Calculated properties

[r2SCAN] As5Cu4U2 (I4/mmm, tetragonal): largest local spin moment inside an integration sphere = 2.26 μB
[r2SCAN] CaIn4Ru (Cmcm, orthorhombic): E_form = -0.3 eV atom⁻¹
[r2SCAN] Al3Pd2Ti (P4/mmm, tetragonal): λ at the reflectance dip = 440 nm, reflectivity at the dip = 41 %
[r2SCAN] Ge6Nb4Ru7 (Im-3m, cubic): occupation n_4d per Nb atom = 4.1, Nb 4d-band center vs. EF (occupied states) = -3.00 eV, occupation n_4d per Ru atom = 7.4, Ru 4d-band center vs. EF (occupied states) = -2.88 eV, occupation n_4s per Ge atom = 1.3, Ge 4s-band center vs. EF (occupied states) = -9.76 eV
[HSE06] CaFeNbO7Zr (C2/c, monoclinic): calculated smallest direct band-gap energy Eg,dir = 3.54 eV
[r2SCAN] Ti4CuAu3 (P4mm): ε1 at 633 nm = 5.1, imaginary permittivity ε″ at 633 nm = 29
[r2SCAN+rVV10] RbNa2BiI6 (R3): atomic volume = 42 A^3/atom
[r2SCAN+U] F6LiMnTi (P321, trigonal): saturation magnetic polarisation Js = 0.45 T